Computed values

According to HSE06 + spin-orbit coupling, free holes in cristobalite-like germanium diselenide (I$\bar{4}$2d) has a Seebeck coefficient α for a doping density of 1e+18/cm³ at 600 K of 607 uV/K, a Seebeck coefficient α for a doping density of 1e+19/cm³ at 600 K of 412 uV/K, a Seebeck coefficient α for a doping density of 1e+20/cm³ at 600 K of 242 uV/K and a Seebeck coefficient α for a doping density of 1e+21/cm³ at 600 K of 132 uV/K.
At the r2SCAN + spin-orbit coupling level, free holes in Ca$_{2}$ZrTiGe$_{2}$O$_{10}$ (P$\bar{1}$) shows a Seebeck coefficient α for a doping density of 1e+18/cm³ at 600 K of 772 uV/K, a Seebeck coefficient α for a doping density of 1e+19/cm³ at 600 K of 574 uV/K, a Seebeck coefficient α for a doping density of 1e+20/cm³ at 600 K of 376 uV/K and a Seebeck coefficient α for a doping density of 1e+21/cm³ at 600 K of 190 uV/K.
At the HSE06 + spin-orbit coupling level, electrons as charge carriers in tungsten dinitride (WN$_{2}$) (Fd$\bar{3}$m) shows a Seebeck coefficient α for a doping density of 1e+18/cm³ at 600 K of -459 uV/K, a Seebeck coefficient α for a doping density of 1e+19/cm³ at 600 K of -266 uV/K and a Seebeck coefficient α for a doping density of 1e+20/cm³ at 600 K of -105 uV/K.
According to r2SCAN + spin-orbit coupling, free holes in ZnHfN$_{2}$ (I$\bar{4}$2d) has a Seebeck coefficient α for a doping density of 1e+18/cm³ at 600 K of 803 uV/K, a Seebeck coefficient α for a doping density of 1e+19/cm³ at 600 K of 605 uV/K, a Seebeck coefficient α for a doping density of 1e+20/cm³ at 600 K of 407 uV/K and a Seebeck coefficient α for a doping density of 1e+21/cm³ at 600 K of 213 uV/K.
At the r2SCAN + spin-orbit coupling level, free holes in PbTi(PO$_{4}$)$_{2}$ (C2/c) shows a Seebeck coefficient α for a doping density of 1e+18/cm³ at 600 K of 763 uV/K, a Seebeck coefficient α for a doping density of 1e+19/cm³ at 600 K of 565 uV/K, a Seebeck coefficient α for a doping density of 1e+20/cm³ at 600 K of 366 uV/K and a Seebeck coefficient α for a doping density of 1e+21/cm³ at 600 K of 170 uV/K.
According to r2SCAN + spin-orbit coupling, free holes in BTO (BaTiO$_{3}$) (C222$_{1}$) has a Seebeck coefficient α for a doping density of 1e+18/cm³ at 600 K of 734 uV/K, a Seebeck coefficient α for a doping density of 1e+19/cm³ at 600 K of 536 uV/K, a Seebeck coefficient α for a doping density of 1e+20/cm³ at 600 K of 342 uV/K and a Seebeck coefficient α for a doping density of 1e+21/cm³ at 600 K of 177 uV/K.
At the r2SCAN + spin-orbit coupling level, electrons as charge carriers in Li$_{2}$In$_{2}$SiS$_{6}$ (Cc) shows a Seebeck coefficient α for a doping density of 1e+18/cm³ at 600 K of -478 uV/K, a Seebeck coefficient α for a doping density of 1e+19/cm³ at 600 K of -283 uV/K and a Seebeck coefficient α for a doping density of 1e+20/cm³ at 600 K of -116 uV/K.
At the r2SCAN + spin-orbit coupling level, electrons as charge carriers in LaYO$_{2}$(O$_{2}$) (Cm) shows a Seebeck coefficient α for a doping density of 1e+18/cm³ at 600 K of -738 uV/K, a Seebeck coefficient α for a doping density of 1e+19/cm³ at 600 K of -540 uV/K, a Seebeck coefficient α for a doping density of 1e+20/cm³ at 600 K of -344 uV/K and a Seebeck coefficient α for a doping density of 1e+21/cm³ at 600 K of -165 uV/K.
At the r2SCAN + spin-orbit coupling level, holes in MoZn7 (Fm-3m) (remark: The undoped crystal's own electrons and holes change the coefficient by 10 μV/K or more up to 10²¹ per cm³ at 300 K, up to 10²¹ at 600 K and up to 10²¹ at 900 K, and the second set's often at heavier doping and lower temperature too. Those values hang on the overlap, and on giving electrons and holes the same relaxation time. HSE06 gives these bands no gap) shows a Seebeck coefficient α for a doping density of 1e+18/cm³ at 600 K of 4 uV/K, a Seebeck coefficient α for a doping density of 1e+19/cm³ at 600 K of 4 uV/K, a Seebeck coefficient α for a doping density of 1e+20/cm³ at 600 K of 4 uV/K and a Seebeck coefficient α for a doping density of 1e+21/cm³ at 600 K of 4 uV/K.
According to HSE06 + spin-orbit coupling, electrons as charge carriers in Zn$_{4}$TeSe$_{3}$ (P$\bar{4}$3m) has a Seebeck coefficient α for a doping density of 1e+18/cm³ at 600 K of -336 uV/K, a Seebeck coefficient α for a doping density of 1e+19/cm³ at 600 K of -156 uV/K and a Seebeck coefficient α for a doping density of 1e+20/cm³ at 600 K of -48 uV/K.
At the r2SCAN + spin-orbit coupling level, electrons in Hf2Ni2GaBi (I-42d) (remark: The undoped crystal's own electrons and holes change the coefficient by 10 μV/K or more up to 10¹⁹ per cm³ at 600 K and up to 10²⁰ at 900 K, and the second set's often at heavier doping and lower temperature too. Those values hang on the gap, and on giving electrons and holes the same relaxation time. HSE06 gives these bands a gap of 0.42 eV) shows a Seebeck coefficient α for a doping density of 1e+18/cm³ at 600 K of -234 uV/K, a Seebeck coefficient α for a doping density of 1e+19/cm³ at 600 K of -406 uV/K, a Seebeck coefficient α for a doping density of 1e+20/cm³ at 600 K of -243 uV/K and a Seebeck coefficient α for a doping density of 1e+21/cm³ at 600 K of -91 uV/K.
At the r2SCAN + spin-orbit coupling level, free holes in SrGeWO$_{6}$ (P312) (remark: The holes are so heavy that they may hop rather than move in bands, which the calculation assumes) shows a Seebeck coefficient α for a doping density of 1e+18/cm³ at 600 K of 869 uV/K, a Seebeck coefficient α for a doping density of 1e+19/cm³ at 600 K of 671 uV/K, a Seebeck coefficient α for a doping density of 1e+20/cm³ at 600 K of 473 uV/K and a Seebeck coefficient α for a doping density of 1e+21/cm³ at 600 K of 276 uV/K.
At the HSE06 + spin-orbit coupling level, electrons as charge carriers in NiP$_{2}$Se$_{6}$ (C2) shows a Seebeck coefficient α for a doping density of 1e+18/cm³ at 600 K of -322 uV/K, a Seebeck coefficient α for a doping density of 1e+19/cm³ at 600 K of -494 uV/K, a Seebeck coefficient α for a doping density of 1e+20/cm³ at 600 K of -306 uV/K and a Seebeck coefficient α for a doping density of 1e+21/cm³ at 600 K of -124 uV/K.
At the HSE06 + spin-orbit coupling level, free holes in La$_{3}$SnO$_{6}$ (R$\bar{3}$) (remark: The holes are so heavy that they may hop rather than move in bands, which the calculation assumes) shows a Seebeck coefficient α for a doping density of 1e+18/cm³ at 600 K of 748 uV/K, a Seebeck coefficient α for a doping density of 1e+19/cm³ at 600 K of 549 uV/K, a Seebeck coefficient α for a doping density of 1e+20/cm³ at 600 K of 350 uV/K and a Seebeck coefficient α for a doping density of 1e+21/cm³ at 600 K of 139 uV/K.
At the HSE06 + spin-orbit coupling level, free holes in HfCuGe (I4/mmm) shows a Seebeck coefficient α for a doping density of 1e+18/cm³ at 600 K of -3 uV/K, a Seebeck coefficient α for a doping density of 1e+19/cm³ at 600 K of -3 uV/K, a Seebeck coefficient α for a doping density of 1e+20/cm³ at 600 K of -3 uV/K and a Seebeck coefficient α for a doping density of 1e+21/cm³ at 600 K of -4 uV/K.
At the r2SCAN + spin-orbit coupling level, electrons as charge carriers in Mg$_{5}$Se$_{4}$S (Immm) shows a Seebeck coefficient α for a doping density of 1e+18/cm³ at 600 K of -531 uV/K, a Seebeck coefficient α for a doping density of 1e+19/cm³ at 600 K of -334 uV/K, a Seebeck coefficient α for a doping density of 1e+20/cm³ at 600 K of -151 uV/K and a Seebeck coefficient α for a doping density of 1e+21/cm³ at 600 K of -47 uV/K.
According to HSE06 + spin-orbit coupling, electrons as charge carriers in BaYF$_{5}$ (C2/c) has a Seebeck coefficient α for a doping density of 1e+18/cm³ at 600 K of -685 uV/K, a Seebeck coefficient α for a doping density of 1e+19/cm³ at 600 K of -488 uV/K, a Seebeck coefficient α for a doping density of 1e+20/cm³ at 600 K of -303 uV/K and a Seebeck coefficient α for a doping density of 1e+21/cm³ at 600 K of -150 uV/K.
At the r2SCAN + spin-orbit coupling level, electrons in CdSnSb2 (I-42d) (remark: The undoped crystal's own electrons and holes change the coefficient by 10 μV/K or more up to 10¹⁸ per cm³ at 300 K, up to 10¹⁹ at 600 K and up to 10¹⁹ at 900 K, and the second set's often at heavier doping and lower temperature too. Those values hang on the gap, and on giving electrons and holes the same relaxation time. r2SCAN usually makes a gap too narrow) shows a Seebeck coefficient α for a doping density of 1e+18/cm³ at 600 K of -108 uV/K, a Seebeck coefficient α for a doping density of 1e+19/cm³ at 600 K of -173 uV/K and a Seebeck coefficient α for a doping density of 1e+20/cm³ at 600 K of -144 uV/K.
At the r2SCAN + spin-orbit coupling level, free holes in hafnium titanate (HfTiO$_{4}$) (P2/c) shows a Seebeck coefficient α for a doping density of 1e+18/cm³ at 600 K of 792 uV/K, a Seebeck coefficient α for a doping density of 1e+19/cm³ at 600 K of 594 uV/K, a Seebeck coefficient α for a doping density of 1e+20/cm³ at 600 K of 398 uV/K and a Seebeck coefficient α for a doping density of 1e+21/cm³ at 600 K of 218 uV/K.
At the HSE06 + spin-orbit coupling level, free holes in CsAuTe (Pmma) shows a Seebeck coefficient α for a doping density of 1e+18/cm³ at 600 K of 571 uV/K, a Seebeck coefficient α for a doping density of 1e+19/cm³ at 600 K of 375 uV/K, a Seebeck coefficient α for a doping density of 1e+20/cm³ at 600 K of 194 uV/K and a Seebeck coefficient α for a doping density of 1e+21/cm³ at 600 K of 61 uV/K.
At the r2SCAN + spin-orbit coupling level, holes in SiTe (Cm) (remark: The undoped crystal's own electrons and holes change the coefficient by 10 μV/K or more up to 10¹⁸ per cm³ at 600 K and up to 10¹⁹ at 900 K, and the second set's often at heavier doping and lower temperature too. Those values, of which some even have their sign reversed, hang on the gap, and on giving electrons and holes the same relaxation time. r2SCAN usually makes a gap too narrow. HSE06 gives these bands a gap of 0.92 eV) shows a Seebeck coefficient α for a doping density of 1e+18/cm³ at 600 K of 508 uV/K, a Seebeck coefficient α for a doping density of 1e+19/cm³ at 600 K of 435 uV/K, a Seebeck coefficient α for a doping density of 1e+20/cm³ at 600 K of 243 uV/K and a Seebeck coefficient α for a doping density of 1e+21/cm³ at 600 K of 88 uV/K.
According to r2SCAN + spin-orbit coupling, free holes in Ge$_{2}$Sb$_{2}$S$_{5}$ (P$\bar{3}$m1) (remark: The undoped crystal's own electrons and holes change the coefficient by 10 μV/K or more up to 10²⁰ per cm³ at 300 K, up to 10²⁰ at 600 K and up to 10²¹ at 900 K, and the second set's often at heavier doping and lower temperature too. Those values, of which some even have their sign reversed, hang on the overlap, and on giving electrons and holes the same relaxation time. r2SCAN can close a real gap. HSE06 gives these bands a gap of 0.07 eV) has a Seebeck coefficient α for a doping density of 1e+18/cm³ at 600 K of -45 uV/K, a Seebeck coefficient α for a doping density of 1e+19/cm³ at 600 K of -44 uV/K, a Seebeck coefficient α for a doping density of 1e+20/cm³ at 600 K of -24 uV/K and a Seebeck coefficient α for a doping density of 1e+21/cm³ at 600 K of 39 uV/K.
At the HSE06 + spin-orbit coupling level, free holes in C$_{6}$H$_{10}$CdCl$_{4}$N$_{2}$ (P2$_{1}$/c) shows a Seebeck coefficient α for a doping density of 1e+18/cm³ at 600 K of 654 uV/K, a Seebeck coefficient α for a doping density of 1e+19/cm³ at 600 K of 457 uV/K, a Seebeck coefficient α for a doping density of 1e+20/cm³ at 600 K of 266 uV/K and a Seebeck coefficient α for a doping density of 1e+21/cm³ at 600 K of 108 uV/K.
At the r2SCAN + spin-orbit coupling level, electrons in β-MgAgSb (P4/nmm) (remark: The undoped crystal's own electrons and holes change the coefficient by 10 μV/K or more up to 10²¹ per cm³ at 300 K, up to 10²¹ at 600 K and up to 10²¹ at 900 K, and the second set's often at heavier doping and lower temperature too. Those values, of which some even have their sign reversed, hang on the overlap, and on giving electrons and holes the same relaxation time. r2SCAN can close a real gap. HSE06 gives these bands no gap) shows a Seebeck coefficient α for a doping density of 1e+18/cm³ at 600 K of 13 uV/K, a Seebeck coefficient α for a doping density of 1e+19/cm³ at 600 K of 13 uV/K, a Seebeck coefficient α for a doping density of 1e+20/cm³ at 600 K of 11 uV/K and a Seebeck coefficient α for a doping density of 1e+21/cm³ at 600 K of -20 uV/K.
According to r2SCAN + spin-orbit coupling, electrons as charge carriers in Rb$_{2}$Pd(NO$_{2}$)$_{2}$Cl$_{2}$ (Cmce) has a Seebeck coefficient α for a doping density of 1e+18/cm³ at 600 K of -772 uV/K, a Seebeck coefficient α for a doping density of 1e+19/cm³ at 600 K of -574 uV/K, a Seebeck coefficient α for a doping density of 1e+20/cm³ at 600 K of -375 uV/K and a Seebeck coefficient α for a doping density of 1e+21/cm³ at 600 K of -178 uV/K.
At the HSE06 + spin-orbit coupling level, holes in Ag2GeTe2S (Cmc21) shows a Seebeck coefficient α for a doping density of 1e+18/cm³ at 600 K of 597 uV/K, a Seebeck coefficient α for a doping density of 1e+19/cm³ at 600 K of 438 uV/K, a Seebeck coefficient α for a doping density of 1e+20/cm³ at 600 K of 245 uV/K and a Seebeck coefficient α for a doping density of 1e+21/cm³ at 600 K of 89 uV/K.
According to r2SCAN + spin-orbit coupling, electrons in C18H12N6O4Zn (C2) (remark: The electrons are so heavy that they may hop rather than move in bands, which the calculation assumes) has a Seebeck coefficient α for a doping density of 1e+18/cm³ at 600 K of -746 uV/K, a Seebeck coefficient α for a doping density of 1e+19/cm³ at 600 K of -548 uV/K, a Seebeck coefficient α for a doping density of 1e+20/cm³ at 600 K of -349 uV/K and a Seebeck coefficient α for a doping density of 1e+21/cm³ at 600 K of -147 uV/K.
At the HSE06 + spin-orbit coupling level, free holes in ScNb$_{3}$(PO$_{4}$)$_{6}$ (R3) (remark: The holes are so heavy that they may hop rather than move in bands, which the calculation assumes) shows a Seebeck coefficient α for a doping density of 1e+18/cm³ at 600 K of 803 uV/K, a Seebeck coefficient α for a doping density of 1e+19/cm³ at 600 K of 605 uV/K, a Seebeck coefficient α for a doping density of 1e+20/cm³ at 600 K of 406 uV/K and a Seebeck coefficient α for a doping density of 1e+21/cm³ at 600 K of 205 uV/K.
According to r2SCAN + spin-orbit coupling, free holes in AgHg$_{2}$GaS$_{4}$ (I$\bar{4}$2m) (remark: The undoped crystal's own electrons and holes change the coefficient by 10 μV/K or more up to 10¹⁸ per cm³ at 600 K and up to 10¹⁹ at 900 K, and the second set's often at heavier doping and lower temperature too. Those values, of which some even have their sign reversed, hang on the gap, and on giving electrons and holes the same relaxation time. r2SCAN usually makes a gap too narrow. HSE06 gives these bands a gap of 1.20 eV) has a Seebeck coefficient α for a doping density of 1e+18/cm³ at 600 K of 373 uV/K, a Seebeck coefficient α for a doping density of 1e+19/cm³ at 600 K of 510 uV/K, a Seebeck coefficient α for a doping density of 1e+20/cm³ at 600 K of 321 uV/K and a Seebeck coefficient α for a doping density of 1e+21/cm³ at 600 K of 151 uV/K.
According to HSE06 + spin-orbit coupling, electrons as charge carriers in Ag$_{2}$PdP$_{2}$O$_{7}$ (C2/c) has a Seebeck coefficient α for a doping density of 1e+18/cm³ at 600 K of -715 uV/K, a Seebeck coefficient α for a doping density of 1e+19/cm³ at 600 K of -517 uV/K, a Seebeck coefficient α for a doping density of 1e+20/cm³ at 600 K of -319 uV/K and a Seebeck coefficient α for a doping density of 1e+21/cm³ at 600 K of -126 uV/K.
According to HSE06 + spin-orbit coupling, electrons as charge carriers in spinel AgIn$_{5}$S$_{8}$ has a Seebeck coefficient α for a doping density of 1e+18/cm³ at 600 K of -328 uV/K, a Seebeck coefficient α for a doping density of 1e+19/cm³ at 600 K of -149 uV/K and a Seebeck coefficient α for a doping density of 1e+20/cm³ at 600 K of -45 uV/K.
According to HSE06 + spin-orbit coupling, free holes in yttrium oxyfluoride (YOF) (Pnma) has a Seebeck coefficient α for a doping density of 1e+18/cm³ at 600 K of 804 uV/K, a Seebeck coefficient α for a doping density of 1e+19/cm³ at 600 K of 605 uV/K, a Seebeck coefficient α for a doping density of 1e+20/cm³ at 600 K of 409 uV/K and a Seebeck coefficient α for a doping density of 1e+21/cm³ at 600 K of 226 uV/K.